Computed values

yttrium silicide (YSi3) (I4/mmm) / r²SCAN+rVV10, for the best-conducting or the mean polarisation / lowest plasmon energy (best-conducting or mean polarization): 16.68 eV
tin selenide (Sn5Se6) (C2/m) / vdW-DF-cx / E_form: -0.40 eV per atom
SrGa2 (strontium digallide) (P6/mmm) / r²SCAN / E_form: -0.60 eV per atom
magnesium indium tin nitride (MgIn2SnN4) (I-42m) / r²SCAN / E_form: -0.28 eV per atom
nickel manganese oxide (Ni2Mn3O8) (C2/m) / r²SCANh / computed minimum direct band gap: 2.75 eV / density ρ: 5.36 g/cm^3 / ΔE vs. competing phases: 32 meV per atom
gallium aluminum oxide (Ga4Al2O9) (C2/m) / HSE / computed minimum direct band gap: 4.83 eV
Pb4S4SnTe (R3m) / HSE / computed minimum direct band gap: 0.65 eV
lutetium tantalum oxide (LuTa3O9) (P21/m) / HSE / computed minimum direct band gap: 5.11 eV / computed electronic band gap Eg with SOC included: 4.93 eV
Ba3ZrRu2O9 (P63/mmc), (10-12) surface / r²SCAN / surface energy: 1.28 J/m²
SrO3 (Aea2) / HSE / computed band-gap energy: 4.40 eV
scandium gallium nitride (ScGaN2) (Pna21) / r²SCAN with independent particles and HSE06's gap, at 589 nm / birefringence at 589 nm (if below the direct band gap): 0.017 / refractive index at 589 nm (for photon energies below the direct gap): 2.41
MnGa2O4 (manganese gallate) (Fd-3m) / Boltzmann equation in the hybrid HSE06 / proportion of lattice thermal conductivity due to interband phonon tunnelling at room temperature (Boltzmann transport, HSE06): 3.69 % / mean frequency-normalised phonon linewidth at room temperature from HSE06 Boltzmann transport: 1.88 %